{"formula": "CdHgZn3Se5", "sg": "Imm2", "case": "(100) surface, 6.2 Å film", "xc": "SevenNet-l3i5 (machine-learned potential)", "surface energy [J m⁻²]": 0.3}
{"formula": "YScO₄(010) surface", "sg": "Cm, monoclinic", "case": "8.9 Å thick", "xc": "MACE-MPA-0 (machine-learned potential)", "surface energy [J m⁻²]": 1.1}
{"formula": "RbBi2Br7", "sg": "P-1", "case": "(010) surface, 9.1 Å film", "xc": "DFT (LDA)", "remark": "doubtful: it includes the strain energy of another functional's geometry", "surface energy [J m⁻²]": 0.2}
{"formula": "Hf₆PtP₂(101̄0) surface", "sg": "P6̄2m, hexagonal", "case": "6.3 Å thick", "xc": "MACE-MPA-0 (machine-learned potential)", "surface energy [J m⁻²]": 1.4}
{"formula": "Rh₄PtAl₅(110) surface", "sg": "P4/mmm, tetragonal", "case": "6.2 Å thick", "xc": "PET-OMat-S (machine-learned potential)", "surface energy [J m⁻²]": 1.6}
{"formula": "TiNbPdZn(110) surface", "sg": "P4mm, tetragonal", "case": "7.9 Å thick", "xc": "hybrid DFT (HSE06)", "remark": "doubtful: it includes the strain energy of another functional's geometry", "surface energy [J m⁻²]": 1.8}
{"formula": "TaMoSi", "sg": "Ima2", "case": "(010) surface, 12.0 Å film", "xc": "r2SCAN+SOC", "remark": "doubtful: it includes the strain energy of another functional's geometry", "surface energy [J m⁻²]": 3.1}
{"formula": "Au₅Ag₆Cu(001) surface", "sg": "Immm, orthorhombic", "case": "6.0 Å thick", "xc": "DFT (PBEsol)", "surface energy [J m⁻²]": 1.2}
{"formula": "Ru4Rh3", "sg": "P63/m", "case": "(0001) surface, 10.7 Å film", "xc": "DFT (r2SCAN)", "surface energy [J m⁻²]": 2.6}
{"formula": "ScVO₃(101̄1) surface", "sg": "R3̄, rhombohedral", "case": "8.5 Å thick", "xc": "DFT (r2SCAN)", "surface energy [J m⁻²]": 1.9}
{"formula": "Sc₆Al₂O(111) surface", "sg": "Fm3̄m, cubic", "case": "15.2 Å thick", "xc": "DFT (r2SCAN)", "surface energy [J m⁻²]": 1.4}
{"formula": "MgZr₂N₃(001) surface", "sg": "Pnma, orthorhombic", "case": "9.5 Å thick", "xc": "DFT (PBEsol)", "surface energy [J m⁻²]": 2.6}
{"formula": "LaIr₂Ga₂(100) surface", "sg": "P4/nmm, tetragonal", "case": "6.4 Å thick", "xc": "BLYP", "remark": "doubtful: it includes the strain energy of another functional's geometry", "surface energy [J m⁻²]": 1.1}
{"formula": "Bi₃InSe₆(110) surface", "sg": "Cmc2₁, orthorhombic", "case": "8.9 Å thick", "xc": "r2SCAN+D3(BJ)-ATM", "surface energy [J m⁻²]": 0.2}
{"formula": "W₂TiVO₈(010) surface", "sg": "Imm2, orthorhombic", "case": "10.1 Å thick", "xc": "hybrid DFT (HSE06)", "remark": "doubtful: it includes the strain energy of another functional's geometry", "surface energy [J m⁻²]": 0.3}
{"formula": "WPd₃(100) surface", "sg": "I4/mmm, tetragonal", "case": "5.8 Å thick", "xc": "DFT (PBEsol)", "surface energy [J m⁻²]": 2.6}
{"formula": "LaCo4B4", "sg": "P42/n", "case": "(001) surface, 7.5 Å film", "xc": "r2SCAN+rVV10", "surface energy [J m⁻²]": 2.7}
{"formula": "Pt₃Cu₂(101̄1) surface", "sg": "R3̄m, rhombohedral", "case": "9.4 Å thick", "xc": "r2SCAN+SOC", "remark": "doubtful: it includes the strain energy of another functional's geometry", "surface energy [J m⁻²]": 2.0}
{"formula": "Ti₇Sn₄(101̄1) surface", "sg": "R3̄m, rhombohedral", "case": "4.8 Å thick", "xc": "hybrid DFT (HSE06)", "remark": "doubtful: it includes the strain energy of another functional's geometry", "surface energy [J m⁻²]": 1.6}
{"formula": "CaAu₂AgZn₂(101̄0) surface", "sg": "P3̄m1, trigonal", "case": "7.7 Å thick", "xc": "PET-OMAD-S (machine-learned potential)", "surface energy [J m⁻²]": 1.2}
{"formula": "Ba₂Au₆Ge₃(101̄0) surface", "sg": "P6̄2m, hexagonal", "case": "20.5 Å thick", "xc": "DFT (PBEsol)", "surface energy [J m⁻²]": 0.6}
{"formula": "NbRhAu(100) surface", "sg": "I4mm, tetragonal", "case": "8.4 Å thick", "xc": "r2SCAN+D3(BJ)", "surface energy [J m⁻²]": 2.9}
{"formula": "SrScP", "sg": "P4/nmm", "case": "(100) surface, 22.9 Å film", "xc": "HSE03", "remark": "doubtful: it includes the strain energy of another functional's geometry", "surface energy [J m⁻²]": 0.8}
{"formula": "CaLaIrCu", "sg": "Amm2", "case": "(010) surface, 10.1 Å film", "xc": "BEEF-vdW", "remark": "doubtful: it includes the strain energy of another functional's geometry", "surface energy [J m⁻²]": 1.1}
{"formula": "RuPd5GeSi2", "sg": "Amm2", "case": "(110) surface, 3.5 Å film", "xc": "DFT (PBEsol)", "surface energy [J m⁻²]": 1.7}
{"formula": "Sc₅HfN₄(100) surface", "sg": "C2/m, monoclinic", "case": "20.2 Å thick", "xc": "DFT (r2SCAN)", "surface energy [J m⁻²]": 1.2}
{"formula": "Ni₅Ge(100) surface", "sg": "Cmmm, orthorhombic", "case": "7.1 Å thick", "xc": "SevenNet-0 (machine-learned potential)", "surface energy [J m⁻²]": 1.7}
{"formula": "3R-silver aluminate(101̄0) surface", "case": "4.2 Å thick", "xc": "DFT (PBEsol)", "surface energy [J m⁻²]": 2.3}
{"formula": "LaTi₂Rh₂(100) surface", "sg": "I4/mmm, tetragonal", "case": "4.3 Å thick", "xc": "PET-OMAD-S (machine-learned potential)", "surface energy [J m⁻²]": 1.5}
{"formula": "MoCoNi₂Si₅(100) surface", "sg": "Imm2, orthorhombic", "case": "5.7 Å thick", "xc": "DFT (r2SCAN)", "surface energy [J m⁻²]": 1.8}
{"formula": "CmAs(001) surface", "sg": "Fm3̄m, cubic", "case": "14.5 Å thick", "xc": "HISS", "remark": "doubtful: it includes the strain energy of another functional's geometry", "surface energy [J m⁻²]": 0.7}
{"formula": "Ti₄C₂SbP(112̄0) surface", "sg": "P6̄m2, hexagonal", "case": "4.8 Å thick", "xc": "DFT (r2SCAN)", "surface energy [J m⁻²]": 2.1}